{"formula": "rhombohedral Bi2Se3", "case": "substitutional niobium impurity at the bismuth site (NbBi)", "xc": "DD-RSH-CAM", "nearest-neighbour Nb–Se distance, charge state +2 [angstrom]": 2.51, "displacement of Nb from the lattice site in charge state +2 [angstrom]": 0.12, "nearest-neighbour Nb–Se distance, charge state +1 [angstrom]": 2.57, "displacement of Nb from the lattice site in charge state +1 [angstrom]": 0.18}
{"formula": "isolated Sb adatom at a close-packed step edge of Nb(110)", "xc": "r2SCAN+rVV10", "remark": "this method missed its lab check on barriers; the program warned about an electronic state; the slab's magnetism may be an artefact", "E_d on the upper terrace (hop mechanism) [eV]": 0.335, "activation energy for hopping down over the step edge, starting at the upper edge [eV]": 1.087, "Ehrlich-Schwoebel (ES) barrier, hopping mechanism, as descent saddle minus terrace saddle [eV]": 0.777, "interlayer diffusion barrier by the exchange (push-out) mechanism, from the upper step edge [eV]": 0.568, "Ehrlich–Schwoebel barrier for exchange (step-descent saddle energy minus terrace saddle energy) [eV]": 0.258}
{"formula": "heavily Cd-doped 4H-SiC (P6_3mc) with 2.78% substitution on the C sublattice (1.3×10²¹ cm⁻³)", "case": "periodically repeated neutral dopants, h site coordinated by 4 Si, r2SCAN lattice constants of the pristine host, site symmetry 3m, no SOC", "xc": "HSE06 on r2SCAN geometries", "remark": "not checked against measurements", "computed E_g (undoped host) [eV]": 3.137}
{"formula": "anatase TiO2 supercell of 8 formula units with 1 Y substituting for Ti and 1 Cl for O", "case": "relaxed to zero stress, lowest-energy configuration sampled, SG P1, axes as in ideal anatase, a ≤ b", "xc": "LDA", "remark": "the same calculation in r2SCAN+rVV10 missed its lab check; functionals give different space groups; the cell is polar, so this may be a frozen ferroelectric's response", "fractional soft-mode contribution to ε_ion along c": 0.40}
{"formula": "dissociation of adsorbed SiHI2 into adsorbed SiI2 and H on the Si/Ti-terminated Ti5Si3(0001) surface", "xc": "rev-vdW-DF2", "remark": "not checked against measurements; the program warned about an electronic state", "reaction energy with each species adsorbed separately [eV]": -0.93}
{"formula": "zinc-blende GaP", "sg": "F-43m", "case": "Hg on Ga's site, net spin 1 μB at charge 0 and 0 μB at charge -1", "xc": "HSE06", "remark": "depends on the cell's size; such values missed their lab check", "reorganization energy in charge state 0, from the optimized geometry of charge state -1 [eV]": 0.06, "Huang–Rhys factor on the q = 0 potential energy surface, starting from the q = -1 structure": 3.0, "effective phonon energy at charge 0, 0/-1 configuration coordinate [meV]": 14, "reorganization energy in charge state -1, from the optimized geometry of charge state 0 [eV]": 0.08, "Huang–Rhys factor on the q = -1 potential energy surface, starting from the q = 0 structure": 3.5, "effective phonon energy at charge -1, 0/-1 configuration coordinate [meV]": 18}
{"formula": "gaseous SnCl3(OSiMe3)", "case": "name: trichloro(trimethylsiloxo)tin", "xc": "binary-encounter-Bethe (BEB) theory on G0W0 levels//ωB97X-D3(BJ)", "remark": "this method missed its lab check", "maximum of the total ionization cross section σ_ion(E) for electron collisions [Å²]": 27.3}
{"formula": "cubic ordered Mg0.25Zn0.75Se", "sg": "P-43m", "case": "substitutional vanadium impurity at the magnesium site, ordered phase of the alloy", "xc": "DD-RSH-CAM", "remark": "this method missed its lab check on levels", "FWHM at 300 K of the luminescence from electron capture by a centre of charge +1 [eV]": 0.39}
{"formula": "α-cristobalite SiO2(101) with 4.9 single silanols per nm²", "case": "C atom (in a molecule with no bond to the surface; bonded to 3 H and C; one of 3 alike) of intact adsorbed tBuNH2, coverage 0.61 per nm²", "xc": "r2SCAN ΔSCF on r2SCAN+rVV10 geometries", "remark": "its lab check passed, but had no case like this", "binding energy E_b of the carbon 1s level with respect to the vacuum level of the surface without adsorbates (calibrated to one measured line) [eV]": 290.41}
{"formula": "monoclinic ZrO2", "sg": "P21/c", "case": "Se on O's site, on the O site with 3 Zr neighbours at a mean 2.09 Å, net spin 0 μB at charge +4 and 1 μB at charge +3, in a metastable form at charge +4", "xc": "DD-r2SCAN", "remark": "it has rearranged away from the named sites; one charge is never the lowest (negative U); the host also self-traps holes; such values missed their lab check", "E_em for hole capture at q = +3 (vertical, if radiative) [eV]": 0.27, "vertical excitation energy from the VBM to the defect level, initial charge state +4 [eV]": 4.06}
{"formula": "amorphous In-Ga-Zn oxide (In:Ga:Zn = 10:1:1)", "case": "Zn atom (bonded to 4 O; 3.59 Å from the defect) at an O vacancy holding one H (charge -1; as H on metal; the missing O was bonded to 2 In and 1 Ga; nearest metals In at 1.6 Å, In at 2.1 Å, Ga at 2.4 Å, Zn at 3.6 Å and In at 3.9 Å)", "xc": "r²SCAN", "remark": "not checked against measurements; a learned potential made the glass; it may ionize in a larger cell; metals trap two of the electrons, and in HSE06 such forms are almost never as stable as charge +1; without the cell's charged background, about 0.2 eV higher per unit of positive charge; with the core hole its sign may differ", "initial-state Zn 1s core-level binding energy shift relative to the Zn average in the defect-free film [eV]": 0.10, "change in the atom's initial-state Zn 1s binding energy on introducing the defect [eV]": -0.24}
{"formula": "bond scission of adsorbed NH3 that gives NH2* and H* on iridium (100)", "xc": "RPBE//rev-vdW-DF2", "remark": "not checked against measurements", "reaction energy with each species adsorbed separately [eV]": -0.19}
{"formula": "bare cubic TaN(100), distorted", "case": "N atom (bonded to H, C and Si, and to Ta of the surface; one of 2 alike) of intact adsorbed SiH2(NHtBu)2, coverage 0.65 per nm²", "xc": "PBEsol ΔSCF on r2SCAN+rVV10 geometries", "remark": "its lab check passed, but had no case like this; the thin slab distorts; the surface is metastable, as it has a lower form; the slab is probably too thin, so it may be 0.4 eV off; the hole is probably overscreened in this small cell", "N 1s core-level binding energy relative to E_F (calibrated against one experimental peak) [eV]": 399.86, "ΔBE(N 1s) vs. the substrate peak [eV]": 1.23}
{"formula": "polar o-phase (Pca21) HfO2 (100) film with 6 layers of metal ions and vacuum on both sides", "case": "polar axis ∥ c, uncapped, 1×2 cell, Hf-site Be doping in the surface cation plane, 1 Be and 1 O vacancy per 51 Å²", "xc": "r2SCAN on r2SCAN+rVV10 geometries", "remark": "not checked against measurements; the doped film is only metastable", "doping energy per Be atom, wurtzite BeO source and m-HfO2 sink [eV per Be]": 0.268, "doping-induced change in the vacuum level difference (dopant-side surface minus opposite surface) [eV]": 0.05}
{"formula": "hydroxylated anatase TiO2(001) at a terminal OH coverage of 4.7 nm⁻²", "case": "surface Ti atom (bonded to 5 O, and to O of the adsorbate; 1.6 Å below the adsorbate-free surface's top heavy atom; Ti-O 1.69 to 2.60 Å, Ti-adsorbate O 2.02 Å) beside the adsorbed product of the step OH* + MeSO3H → O3SMe* + H2O, 0.78 nm⁻² coverage", "xc": "PBEsol ΔSCF on r2SCAN+rVV10 geometries", "remark": "its lab check passed, but had no case like this; the real surface's full reconstruction is left out; the product may have lower forms; less sure for a transition metal in a compound", "ΔBE(Ti 2p3/2) vs. the substrate peak [eV]": -0.31}
{"formula": "AlHI adsorbed on Al-terminated NiAl(100)", "xc": "rev-vdW-DF2", "remark": "this method missed its lab check; some starts fell apart, so it may be short-lived", "formation energy referenced to solid aluminum and HI gas [eV]": -2.46}
{"formula": "monoclinic HfO2", "sg": "P21/c", "case": "Sn on Hf's site next to W on Hf's site, charge +1, spin 1/2, about C1 symmetry, nucleus: Sn with 6 O at 2.02 to 2.17 Å, part of the defect, 3.65 Å from the atom with the most spin", "xc": "DD-PBE0 on HSE06 geometries", "Voronoi atomic spin population ρ [electrons]": 0.002}
{"formula": "ZnO", "case": "silver-lithium pair (AgZn–LiZn), minimum-energy configuration at every charge state", "xc": "HSE06", "remark": "it may have changed its form; not checked against measurements", "(0/-1) charge transition level above the VBM at +2% biaxial strain in the (001) plane [eV]": 0.724}
{"formula": "reaction HI* → H* + I* on Mo(110) precovered with 1.7 PhEt per nm²", "case": "1.75 nm² cell, PhEt: ethylbenzene", "xc": "harmonic transition-state theory on optB88-vdW//rev-vdW-DF2", "remark": "the same calculation in rev-vdW-DF2 missed its lab check on clean surfaces' barriers; the search may have missed a lower arrangement of the layer; the saddle is mainly another motion than the bond's breaking", "lg(k_fwd/s⁻¹) at 200 °C": 12.2, "lg(k_fwd/s⁻¹) at 300 °C": 12.3, "lg(k_fwd/s⁻¹) at 400 °C": 12.3, "log10 of the backward rate constant in site⁻¹ s⁻¹ at 300 °C and unit coverages": -9.0}
{"formula": "amorphous indium zinc oxide with an atomic In:Zn ratio of 5:1", "case": "O atom (bonded to 3 In and 1 Zn; 3.77 Å from the defect) at an O vacancy (charge +2; the missing O was bonded to 1 In and 2 Zn; nearest metals Zn at 2.0 Å, Zn at 2.1 Å, In at 2.3 Å, Zn at 3.2 Å and In at 3.6 Å)", "xc": "r²SCAN", "remark": "not checked against measurements; a learned potential made the glass; without the cell's charged background, about 0.2 eV higher per unit of positive charge; with the core hole its sign may differ", "initial-state O 1s core-level binding energy shift relative to the O average in the defect-free film [eV]": 0.23, "change in the atom's initial-state O 1s binding energy on introducing the defect [eV]": -0.04}
{"formula": "amorphous indium gallium oxide with an atomic In:Ga ratio of 1:5", "case": "O atom (bonded to 1 In and 2 Ga at 1.81 to 2.14 Å), defect-free, melt-quenched sample 3", "xc": "LAK on r2SCAN geometries", "remark": "such values missed their lab check; a learned potential made the glass", "nuclear quadrupole coupling constant C_Q of ¹⁷O [MHz]": 4.52}
{"formula": "the reaction SiF2CH3* → SiFCH3* + F* on Mo/Si-terminated tetragonal MoSi2(110)", "xc": "rev-vdW-DF2", "remark": "this method missed its lab check", "energy barrier for the surface reaction from the adsorbed initial state [eV]": 0.62}
{"formula": "rutile SnO2", "case": "fluorine-gallium pair (FO–GaSn), minimum-energy configuration at every charge state", "xc": "DD-r2SCAN", "remark": "not checked against measurements", "(+1/0) thermodynamic transition level above the valence band edge [eV]": 1.01, "pressure coefficient of ε(+1/0) − E_V [meV/GPa]": -8, "d(E_C − E_T)/dp, +1/0 level [meV/GPa]": 62}
{"formula": "hexagonal Hf", "sg": "P6_3/mmc", "case": "sodium on a lattice site (NaHf)", "xc": "optB86b-vdW on r2SCAN geometries", "remark": "not checked against measurements", "solution energy of Na relative to bulk Na [eV]": 1.82}